* TiGaSn in P2: r2SCAN meta-GGA net magnetic moment 0.04 μB per atom